Computed values

| Compound | Symmetry | System | Method | Remark | Result |
|---|---|---|---|---|---|
| NbMoSe4 | P-6m2 | Bi substituting for Mo, 1 in 4 | r²SCAN+D3(BJ) | - | D(E) averaged from about 0.4 eV below to about 0.4 eV above E_F 0.584 states/eV per atom |
| Sr2HfSnO6 | C2/m, No. 12 | neutral vacant O site (Va_{O}) (3-fold site), 30-site supercell | r2SCAN meta-GGA | - | maximum host-atom displacement Δr_max 0.404 Å |
| Sn2CuO3 | P4/nmm, No. 129 | two-dimensional crystal, 1 ML | rev-vdW-DF2 | - | work function φ 4.4 eV |
| Cd3HgZn2Se6 | P3m1, No. 156 | neutral vacant Se site (Va_{Se}) (site 3 of 6), pure-element reservoirs, 36-atom supercell | DFT (PBE) | doubtful | defect formation energy 1.7 eV |
| ScCu3In2O6 | C2/m, No. 12 | - | DFT (PBEsol) | without LO-TO splitting | maximum zone-center phonon frequency (no LO-TO splitting) 665 cm-1 |
| MnGaGe (1 0 0) surface | P4/nmm, No. 129 | 5.9 Å thick | DFT (PBE) | - | mean nearest-neighbor separation 2.519 Å; distance between the top and bottom atomic planes of the slab 4.444 Å; minimum distance between any two atoms 2.454 Å |
| HfSnTeSSe2 | - | two-dimensional crystal | RPBE | doubtful | CBM depth below vacuum 5.7 eV |
| Cd2AsCl | P3m1, No. 156 | - | r²SCAN+D3(BJ) | doubtful: it includes the strain energy of another functional's geometry | formation energy -0.5 eV per atom |
| TiTaSiGe | Cm | - | PET-MAD-S 1.6 (machine-learned potential) | - | mean atomic volume 16 Å³ per atom |
| Ge2S3Se | - | P atom occupying a S lattice site (P_{S}) (site 1 of 3) in a sheet, P doping level: 5.56% | DFT (PBEsol) | - | distance between the outermost atomic planes 3.062 Å; mean distance between the dopant and its 3 nearest neighbours 2.397 Å; per-atom area change ΔA/A_0 -0.736 % |
| Cs4Sn3PbI12 | Pm, No. 6 | - | DFT (PBE) | - | effective mass of electrons 0.57 m₀ |
| TlAlPAs | P3m1, No. 156 | neutral interstitial Tl (Tl_{i}), pure-element reservoirs, 36-atom supercell | DFT (PBEsol) | doubtful | defect formation energy 2.1 eV |